Simulation summary

Task: estimate the rev-vdW-DF2//r2SCAN+rVV10 result for RuO4 adsorbed on a full inhibitor layer of bis(dimethylamino)dimethylsilane (bound by SiMe2(NMe2)2 → SiC6H17N2* + ½ H2; 1.9 per nm²) on Ru (0001), bare (1.57 nm² cell) (remark: not checked against measurements; the adsorbed precursor is ionized, so this holds only at about one per cell).
Answer: adsorption energy of the intact molecule, negative when bound -1.30 eV